Calculated properties

| formula | space group | method | result |
|---|---|---|---|
| Ga1 Pt3 | P4/mbm, tetragonal | r2SCAN meta-GGA | logarithmic mean energy of the phonons that couple in r2SCAN 10.2 meV; London penetration depth without defects in r2SCAN 64 nm; coherence length without defects in r2SCAN 3063 nm; product of λ and the phonons' mean square energy in r2SCAN 56 meV²; thermodynamic critical field at 0 K 1 mT |
| Li1 Sn3 | Pm-3m, cubic | r2SCAN meta-GGA | logarithmic mean energy of the phonons that couple in r2SCAN 7.2 meV; London penetration depth without defects in r2SCAN 35 nm; coherence length without defects in r2SCAN 65 nm; spread of the superconducting gap over the Fermi surface in r2SCAN 29 %; product of λ and the phonons' mean square energy in r2SCAN 124 meV² |
| Nb2MoSi2 | P4/mbm | r2SCAN meta-GGA | logarithmic mean energy of the phonons that couple in r2SCAN 21.5 meV; London penetration depth without defects 64 nm; coherence length without defects in r2SCAN 158 nm; spread of the superconducting gap over the Fermi surface in r2SCAN 26 %; product of λ and the phonons' mean square energy in r2SCAN 346 meV² |
| molybdenum tetraboride | R-3m, rhombohedral | r2SCAN meta-GGA | logarithmic mean energy of the phonons that couple in r2SCAN 39.8 meV; product of λ and the phonons' mean square energy in r2SCAN 938 meV² |
| Ba4Pt3Si | Amm2 | r2SCAN meta-GGA | logarithmic mean energy of the phonons that couple in r2SCAN 6.5 meV; London penetration depth without defects in r2SCAN 93 nm; coherence length without defects in r2SCAN 370 nm; product of λ and the phonons' mean square energy 67 meV² |
| Mg1 Pb1 Y1 | I4/mmm, tetragonal | r2SCAN meta-GGA | logarithmic mean energy of the phonons that couple in r2SCAN 13.1 meV; product of λ and the phonons' mean square energy in r2SCAN 50 meV² |
| 1T-rhodium ditelluride | - | r2SCAN meta-GGA | logarithmic mean energy of the phonons that couple in r2SCAN 8.6 meV; London penetration depth without defects in r2SCAN 54 nm; coherence length without defects in r2SCAN 112 nm; spread of the superconducting gap over the Fermi surface in r2SCAN 39 %; product of λ and the phonons' mean square energy in r2SCAN 133 meV² |
| Ge1 Pt1 Zn1 | P42/mmc, tetragonal | r2SCAN meta-GGA | logarithmic mean energy of the phonons that couple in r2SCAN 6.6 meV; London penetration depth without defects in r2SCAN 43 nm; coherence length without defects in r2SCAN 148 nm; spread of the superconducting gap over the Fermi surface in r2SCAN 46 %; product of λ and the phonons' mean square energy in r2SCAN 145 meV² |
| La5DyAl2 | P21/m | r2SCAN meta-GGA | logarithmic mean energy of the phonons that couple in r2SCAN 7.7 meV; London penetration depth without defects in r2SCAN 143 nm; coherence length without defects 33 nm; spread of the superconducting gap over the Fermi surface in r2SCAN 22 %; product of λ and the phonons' mean square energy in r2SCAN 90 meV² |
| D022 TaPd3 | I4/mmm, tetragonal | r2SCAN meta-GGA | logarithmic mean energy of the phonons that couple in r2SCAN 15.2 meV; product of λ and the phonons' mean square energy 51 meV² |
| La3PbO | Pm-3m | r2SCAN meta-GGA | logarithmic mean energy of the phonons that couple in r2SCAN 10.6 meV; London penetration depth without defects in r2SCAN 56 nm; coherence length without defects in r2SCAN 92 nm; spread of the superconducting gap over the Fermi surface in r2SCAN 27 %; product of λ and the phonons' mean square energy in r2SCAN 173 meV²; depairing current density without defects 35 MA/cm² |
| Nb6 Te1 Zn1 | Pm-3, cubic | r2SCAN meta-GGA | logarithmic mean energy of the phonons that couple in r2SCAN 16.2 meV; London penetration depth without defects in r2SCAN 83 nm; coherence length without defects in r2SCAN 15 nm; spread of the superconducting gap over the Fermi surface in r2SCAN 33 %; product of λ and the phonons' mean square energy in r2SCAN 326 meV² |
| Al2 Sr1 Zn2 | I4/mmm, tetragonal | r2SCAN meta-GGA | logarithmic mean energy of the phonons that couple in r2SCAN 18.0 meV; product of λ and the phonons' mean square energy in r2SCAN 158 meV² |
| ordered Nb6Sn0.5Ge0.5Sb | Fm-3, cubic | r2SCAN meta-GGA | logarithmic mean energy of the phonons that couple in r2SCAN 17.8 meV; London penetration depth without defects in r2SCAN 107 nm; coherence length without defects in r2SCAN 5 nm; spread of the superconducting gap over the Fermi surface in r2SCAN 22 %; product of λ and the phonons' mean square energy in r2SCAN 512 meV² |
| Mg2IrH3 | P4/mmm | r2SCAN meta-GGA | logarithmic mean energy of the phonons that couple in r2SCAN 29.9 meV; product of λ and the phonons' mean square energy in r2SCAN 684 meV² |
| YNb4TcOs4 | P4/mmm | r2SCAN meta-GGA | logarithmic mean energy of the phonons that couple in r2SCAN 14.4 meV; London penetration depth without defects in r2SCAN 62 nm; coherence length without defects in r2SCAN 185 nm; spread of the superconducting gap over the Fermi surface in r2SCAN 107 %; product of λ and the phonons' mean square energy in r2SCAN 162 meV² |
| Au2 Sc1 | I4/mmm, tetragonal | r2SCAN meta-GGA | logarithmic mean energy of the phonons that couple in r2SCAN 11.7 meV; product of λ and the phonons' mean square energy 50 meV² |
| C3 N1 Th4 | Pm-3m, cubic | r2SCAN meta-GGA | logarithmic mean energy of the phonons that couple in r2SCAN 27.5 meV; London penetration depth without defects in r2SCAN 70 nm; coherence length without defects in r2SCAN 53 nm; spread of the superconducting gap over the Fermi surface in r2SCAN 35 %; product of λ and the phonons' mean square energy in r2SCAN 721 meV² |
| N5 Nb1 Ti4 | I4/m, tetragonal | r2SCAN meta-GGA | logarithmic mean energy of the phonons that couple in r2SCAN 28.0 meV; London penetration depth without defects 41 nm; coherence length without defects in r2SCAN 32 nm; spread of the superconducting gap over the Fermi surface in r2SCAN 69 %; product of λ and the phonons' mean square energy in r2SCAN 1120 meV² |
| CuNb2Se4 | P3m1 | r2SCAN meta-GGA | logarithmic mean energy of the phonons that couple in r2SCAN 10.0 meV; London penetration depth without defects in r2SCAN 127 nm; coherence length without defects in r2SCAN 24 nm; spread of the superconducting gap over the Fermi surface in r2SCAN 162 %; product of λ and the phonons' mean square energy in r2SCAN 222 meV² |
| Ca1 In2 | P63/mmc, hexagonal | r2SCAN meta-GGA | logarithmic mean energy of the phonons that couple in r2SCAN 10.7 meV; product of λ and the phonons' mean square energy in r2SCAN 21 meV²; thermodynamic critical field at 0 K 0 mT |
| Ag1 Na2 Sn1 | F-43m, cubic | r2SCAN meta-GGA | logarithmic mean energy of the phonons that couple in r2SCAN 7.9 meV; London penetration depth without defects in r2SCAN 46 nm; coherence length without defects in r2SCAN 2785 nm; product of λ and the phonons' mean square energy in r2SCAN 43 meV² |
| Al3 Li1 | P63/mmc, hexagonal | r2SCAN meta-GGA | logarithmic mean energy of the phonons that couple in r2SCAN 25.3 meV; London penetration depth without defects in r2SCAN 30 nm; coherence length without defects in r2SCAN 792 nm; spread of the superconducting gap over the Fermi surface in r2SCAN 25 %; product of λ and the phonons' mean square energy in r2SCAN 390 meV² |
| L10 PtZn | P4/mmm, tetragonal | r2SCAN meta-GGA | logarithmic mean energy of the phonons that couple in r2SCAN 12.0 meV; product of λ and the phonons' mean square energy in r2SCAN 34 meV² |